Calculated properties

BLYP gives tantalum molybdenum ruthenium silicide (Ta₂MoRu₃Si₃) (Amm2) an electronic DOS in a window of about ±0.2 eV centered on the Fermi energy of 0.767 states/eV per atom.

DFT-PBEsol predicts that HgZnSSe (P3m1) (under 1.5 GPa) has a V/N of 23.4 Å^3/atom.